Calculated properties

rev-vdW-DF2 run on HCHO adsorbate on Rh(100) (remark: this method missed its lab check) finished: adsorption energy E_ads (negative = bound) = -1.52 eV, energy of formation from CH₄(g), H₂O(g) and H₂(g) = 0.82 eV